## In5GaPAs5 (space group P3m1, trigonal), -1.5% equibiaxial strain in (0001)
PBEsol results
strain perpendicular to the (0001) plane: 0.896 %

## bismuth antimonide (Bi3Sb) (space group R3m, rhombohedral), +1% equibiaxial strain in (0001)
PBEsol results
strain perpendicular to the (0001) plane: -1.145 %

## hexagonal Ge2Sb2Te5 (space group P-3m1), -2% biaxial strain in the (0001) plane
rev-vdW-DF2 results
strain perpendicular to the (0001) plane: 2.021 %

## tungsten molybdenum nitride (W2Mo5N7) (space group P-6m2, hexagonal), +3% equibiaxial strain in (0001)
r²SCAN results
strain perpendicular to the (0001) plane: -1.795 %